| compound | symmetry | theory | remark | energy of mixing from SrZnO2 and BaZnO2 in the Pnma structure [meV/atom] |
|---|---|---|---|---|
| BaSrZn2O4 | Pmn21 | r2SCAN+D4 | doubtful: it includes the strain energy of another functional's geometry | 12.39 |